Calculated properties

We ran r2SCAN+rVV10 on the band of the O-H stretch of weakly hydrogen-bonded OH bonded to Si (one mode per cell) at the reacting site before the step O-SiH3* + H2O → O-SiH2(OH)* + H2 (earlier: SiH3(NiPr2) binds at O-H and loses NiPr2 as HNiPr2) on α-cristobalite SiO$_2$(101) slab bearing 4.9 single silanols (≡Si-OH) per square nanometer of surface (slab model with a cell area of 1.6 nm²) (remark: such values missed their lab check in r2SCAN+rVV10) and found that its ω$_{harm}$ is 3764 cm⁻¹ and its harmonic wavenumber with deuterium substituted for hydrogen is 2742 cm⁻¹.